Computed values

## Ti<sub>2</sub>CN (space group Pmmn), +0.8% uniaxial strain parallel to [010]
r2SCAN meta-GGA results
unit-cell parameter a: 3.024 Å
lattice constant b: 4.312 Å
unit-cell parameter c: 6.065 Å
mass density: 5.113 g/cm^3
average nearest-neighbor distance: 2.129 Å
distance from nitrogen to the closest atom in its first coordination shell: 2.147 Å

## 1T-TaSe<sub>2</sub>, (0001)-plane biaxial strain: -1%
rev-vdW-DF2 results
unit-cell parameter a: 3.434 Å
unit-cell parameter c: 6.310 Å
mass density: 8.731 g/cm^3
average nearest-neighbor distance: 2.600 Å
distance from tantalum to the closest atom in its first coordination shell: 2.600 Å
maximum distance from Ta to its first-shell neighbors: 2.600 Å
observed: unstrained TaSe2 (1T, P-3m1): density 8.569 g/cm³; unstrained TaSe2 (CdI2 type, P-3m1): a = 3.48 Å